Q: What does r2SCAN give for Ca2Pt3AlGe4 [P-4m2]?
A: The first-neighbor distance r(Pt–Ge) is 2.47 Å, the first-neighbor distance r(Al–Ge) is 2.59 Å and the first-neighbor distance r(Ca–Ge) is 3.17 Å.

Task: estimate the r2SCAN result for InSrGe [C2/m].
Answer: first-neighbor distance r(In–Ge) 2.77 Å and first-neighbor distance r(Sr–Ge) 3.21 Å

Q: What does r2SCAN give for MnAgS2 [Cm]?
A: The first-neighbor distance r(Mn–S) is 2.35 Å and the first-neighbor distance r(Ag–S) is 2.41 Å.

Q: What does r2SCAN+rVV10 give for BeCu2GeTe4 [I-4]?
A: The first-neighbor distance r(Be–Te) is 2.44 Å, the first-neighbor distance r(Cu–Te) is 2.55 Å and the first-neighbor distance r(Ge–Te) is 2.63 Å.

Task: estimate the r2SCAN result for WLa2SrO7 [P21/c].
Answer: first-neighbor distance r(W–O) 1.89 Å, first-neighbor distance r(La–O) 2.34 Å and first-neighbor distance r(Sr–O) 2.50 Å

Task: estimate the r2SCAN result for Ga2Pd2Ba [P21/c].
Answer: first-neighbor distance r(Pd–Ga) 2.45 Å and first-neighbor distance r(Ba–Pd) 3.25 Å

Q: What does r2SCAN+rVV10 give for C20H18N4O4 [P-1]?
A: The first-neighbor distance r(C–H) is 1.08 Å, the first-neighbor distance r(C–O) is 1.21 Å and the first-neighbor distance r(C–N) is 1.32 Å.

Task: estimate the r2SCAN result for Pt5Ba8 [Amm2].
Answer: first-neighbor distance r(Ba–Pt) 3.11 Å

Q: What does r2SCAN give for Sn2ZnBa8 [C2/m]?
A: The first-neighbor distance r(Ba–Sn) is 3.51 Å and the first-neighbor distance r(Ba–Zn) is 3.52 Å.

Q: What does r2SCAN give for Zn5AuAg2 [I4/mmm]?
A: The first-neighbor distance r(Au–Zn) is 2.70 Å, the first-neighbor distance r(Zn–Zn) is 2.70 Å and the first-neighbor distance r(Ag–Zn) is 2.75 Å.

Task: estimate the r2SCAN+rVV10 result for Hg2CaBr6 [C2/c].
Answer: first-neighbor distance r(Hg–Br) 2.58 Å and first-neighbor distance r(Ca–Br) 2.85 Å

Task: estimate the r2SCAN result for In2ScSr [P4/mmm].
Answer: first-neighbor distance r(Sc–In) 3.10 Å and first-neighbor distance r(Sr–In) 3.49 Å

Q: What does r2SCAN give for NdCoIn5 [P4/mmm]?
A: The first-neighbor distance r(Co–In) is 2.70 Å and the first-neighbor distance r(Nd–In) is 3.24 Å.

Q: What does r2SCAN give for Zn2In2F7 [C2/m]?
A: The first-neighbor distance r(Zn–F) is 2.01 Å and the first-neighbor distance r(In–F) is 2.26 Å.

Q: What does r2SCAN give for In3Co2La7 [Cmmm]?
A: The first-neighbor distance r(La–Co) is 2.57 Å, the first-neighbor distance r(In–In) is 3.46 Å and the first-neighbor distance r(La–In) is 3.47 Å.

Q: What does r2SCAN give for Cr2ScRbO8 [P-3m1]?
A: The first-neighbor distance r(Cr–O) is 1.60 Å, the first-neighbor distance r(Sc–O) is 2.08 Å and the first-neighbor distance r(Rb–O) is 3.04 Å.

Task: estimate the r2SCAN result for BaInNbO5 [C2/c].
Answer: first-neighbor distance r(Nb–O) 1.98 Å, first-neighbor distance r(In–O) 2.04 Å and first-neighbor distance r(Ba–O) 2.70 Å

Task: estimate the r2SCAN result for CaSr5 [Amm2].
Answer: first-neighbor distance r(Sr–Ca) 4.19 Å and first-neighbor distance r(Sr–Sr) 4.19 Å

Task: estimate the r2SCAN+rVV10 result for Y6As2PTe3 [C2/m].
Answer: first-neighbor distance r(Y–P) 2.77 Å, first-neighbor distance r(Y–As) 2.85 Å and first-neighbor distance r(Y–Te) 3.10 Å

Task: estimate the r2SCAN result for URh2Ge2 [P4/nmm].
Answer: first-neighbor distance r(Rh–Ge) 2.40 Å and first-neighbor distance r(U–Ge) 3.20 Å

Q: What does r2SCAN give for SnGaRh3Ca [P-6m2]?
A: The first-neighbor distance r(Rh–Ga) is 2.51 Å, the first-neighbor distance r(Rh–Sn) is 2.60 Å and the first-neighbor distance r(Ca–Ga) is 3.31 Å.

Q: What does r2SCAN give for Co2Ca2CP2 [C2/m]?
A: The first-neighbor distance r(Co–C) is 1.74 Å, the first-neighbor distance r(Co–P) is 2.22 Å and the first-neighbor distance r(Ca–C) is 2.60 Å.

Q: What does r2SCAN give for Sc5Ni4Cu [P4/mmm]?
A: The first-neighbor distance r(Sc–Ni) is 2.72 Å and the first-neighbor distance r(Sc–Cu) is 2.79 Å.

Task: estimate the r2SCAN+U result for FeNa4O3 [P21/c].
Answer: first-neighbor distance r(Fe–O) 1.87 Å and first-neighbor distance r(Na–O) 2.20 Å

Q: What does r2SCAN give for Sn3GaBa2 [Cm]?
A: The first-neighbor distance r(Ga–Sn) is 2.75 Å, the first-neighbor distance r(Sn–Sn) is 2.90 Å and the first-neighbor distance r(Ba–Ga) is 3.36 Å.

Q: What does r2SCAN give for SnInPt4La2 [P-3m1]?
A: The first-neighbor distance r(Pt–Sn) is 2.77 Å, the first-neighbor distance r(Pt–In) is 2.78 Å and the first-neighbor distance r(La–Pt) is 3.11 Å.

Q: What does r2SCAN give for Ca2CuAu3Sn4 [P-4m2]?
A: The first-neighbor distance r(Au–Sn) is 2.64 Å, the first-neighbor distance r(Cu–Sn) is 2.68 Å and the first-neighbor distance r(Ca–Sn) is 3.41 Å.

Task: estimate the r2SCAN+U result for NiMgGeO4 [Imma].
Answer: first-neighbor distance r(Ge–O) 1.77 Å, first-neighbor distance r(Mg–O) 2.06 Å and first-neighbor distance r(Ni–O) 2.06 Å

Q: What does r2SCAN give for SrMg3Sn2 [C2/m]?
A: The first-neighbor distance r(Mg–Sn) is 2.83 Å and the first-neighbor distance r(Sr–Sn) is 3.49 Å.

Task: estimate the r2SCAN result for ScCu6O8I [Fm-3m].
Answer: first-neighbor distance r(Cu–O) 1.91 Å, first-neighbor distance r(Sc–O) 2.22 Å and first-neighbor distance r(Cu–I) 3.22 Å

Q: What does r2SCAN give for ordered In1.5Al0.5F3 [Fmmm]?
A: The first-neighbor distance r(Al–F) is 1.81 Å and the first-neighbor distance r(In–F) is 2.62 Å.

Task: estimate the r2SCAN result for Ag2Rb3HAs4O14 [P-1].
Answer: first-neighbor distance r(H–O) 1.20 Å, first-neighbor distance r(As–O) 1.65 Å, first-neighbor distance r(Ag–O) 2.14 Å and first-neighbor distance r(Rb–O) 2.88 Å